Calculated properties

Calculations on antipolar Pbca-ZrO2 with 12.5% of the host cations replaced by titanium (coherent with the (111) plane of the polar phase at +2% biaxial strain, in its own most stable orientation, one SQS supercell (Zr28Ti4O64)) with DFT (LDA) (remark: not checked against measurements; the polar phase is strongly distorted) yield an energy difference from the polar Pca2_1 film, E − E_film(Pca2_1) of 4.9 meV per formula unit.